Simulation summary

With r2SCAN, we obtain for a Nb atom occupying a Mo lattice site (site 3 of 5) in TaWMo₁₄ (No. 123) (site fraction 1/28) a ΔE_sub of -0.41 eV.